First-principles data

crystal, space group, case, functional, remark, result
ordered In0.75Ga0.25, "Fmmm, No. 69", -, DFT-PBEsol, -, N(E) within ~0.4 eV of EF 0.410 states/eV per atom
BaLa3Ag4, "P4/mmm, No. 123", "In_Ag, 1 in 16", r2SCAN+SOC, -, N(E) within ~0.4 eV of EF 0.861 states/eV per atom
HfPd5Cu2, "C2/m, No. 12", "neutral V_Pd (next to 4 Hf and 8 Pd), 32-atom cell", optPBE-vdW, -, N(E) within ~0.4 eV of EF 0.305 states/eV per atom
Ir2Co3, "I4/mmm, No. 139", "Fe_Ir, 1 in 10", DFT-PBEsol, -, N(E) within ~0.4 eV of EF 1.240 states/eV per atom; spin polarization ratio near the Fermi energy -26.73 %; net μ_spin per cell 25.47 μB; largest local magnetic moment (spin contribution) 2.289 μB
Pd6Sn2Te, "P-62m, No. 189", "Fe_Pd (13-fold site), 1 in 18", DFT-PBEsol, -, N(E) within ~0.4 eV of EF 0.399 states/eV per atom; spin polarization ratio near the Fermi energy -13.13 %; net μ_spin per cell 1.654 μB; largest local magnetic moment (spin contribution) 2.258 μB
ordered Hf0.5Ti0.5Ag, "P4mm, No. 99", "Nb_Hf, 1 in 8", SOGGA, -, N(E) within ~0.4 eV of EF 0.571 states/eV per atom
Yb4Rh7Ge6, Im-3m, "neutral Rh vacancy (4-fold site), 34-atom cell", TASK, 4f moments left out, N(E) within ~0.4 eV of EF 0.328 states/eV per atom; net μ_spin per cell 0.011 μB; largest local magnetic moment (spin contribution) 0.001 μB
Ni4AuGa3, "P4/mmm, No. 123", "neutral Au_Ga (site 1 of 3), 32-atom cell", DFT-r2SCAN, -, N(E) within ~0.4 eV of EF 0.470 states/eV per atom
Hf3Cu4Si4, C2/m, "Ga substituting for Si (3-fold site), 1 in 12", r2SCAN+D3(BJ)+SOC, -, N(E) within ~0.4 eV of EF 0.359 states/eV per atom
Co2Ni3Al5, "P4/mmm, No. 123", "neutral V_Co, 40-atom cell", DFT-r2SCAN, doubtful, N(E) within ~0.4 eV of EF 0.421 states/eV per atom; spin polarization ratio near the Fermi energy -2.12 %; net μ_spin per cell 3.519 μB; largest local magnetic moment (spin contribution) 0.830 μB
MgLa2Si2, "P4/mbm, No. 127", "neutral V_Mg, 30-atom cell", OFR2, -, N(E) within ~0.4 eV of EF 0.495 states/eV per atom
CuAl7, "Fm-3m, No. 225", -, optB86b-vdW, -, N(E) within ~0.4 eV of EF 0.370 states/eV per atom
güggenite (MgCu2O3), -, "Ga_Mg, 1 in 8", DFT-r2SCAN, -, N(E) within ~0.4 eV of EF 0.393 states/eV per atom
ordered Sn0.4Si0.2Ge0.4, "Cm, No. 8", "P_Ge (next to 1 Ge, 1 Si and 2 Sn), 6.25% P", HISS, -, N(E) within ~0.4 eV of EF 0.153 states/eV per atom
TaMoN, "P4/nmm, No. 129", "Ag_Mo, 25% Ag", DFT (LDA), -, N(E) within ~0.4 eV of EF 0.438 states/eV per atom
β-LiSn, "I41/amd, No. 141", -, DFT (LDA), -, N(E) within ~0.4 eV of EF 0.275 states/eV per atom
Sc3Ge4, "Cmcm, No. 63", -, HSE12s, -, N(E) within ~0.4 eV of EF 0.277 states/eV per atom
NbMo3S4Se4, "P-6m2, No. 187", "Sb_Mo (next to 3 S and 3 Se), 8.33% Sb", GFN1-xTB (tight binding), doubtful: it relaxed to a cell whose proportions differ from the given one's by over 8%, N(E) within ~0.4 eV of EF 0.443 states/eV per atom
Mg3LaAl8, "P3, No. 143", -, DFT-HSE06, -, N(E) within ~0.4 eV of EF 0.346 states/eV per atom
CaMn4Al8, Immm, "neutral Al vacancy (14-fold site), 26-atom cell", DFT-PBEsol, doubtful: it relaxed to a cell whose proportions differ from the given one's by over 8%, N(E) within ~0.4 eV of EF 0.803 states/eV per atom; spin polarization ratio near the Fermi energy 0.12 %; net μ_spin per cell 0.216 μB; largest local magnetic moment (spin contribution) 1.520 μB
Zr2V3Al, "R-3m, No. 166", "Mo_Zr, 12.5% Mo", SCAN+rVV10, -, N(E) within ~0.4 eV of EF 1.319 states/eV per atom
Ca2Pt3NiSi4, "P-4m2, No. 115", -, r2SCAN+SOC, -, N(E) within ~0.4 eV of EF 0.452 states/eV per atom
Sc4Ga2CN, "P-3m1, No. 164", -, SG4, -, N(E) within ~0.4 eV of EF 0.556 states/eV per atom
Hf4Ru7Ge6, "Im-3m, No. 229", "neutral Ru_Hf, 34-atom cell", DFT-HSE06, -, N(E) within ~0.4 eV of EF 0.283 states/eV per atom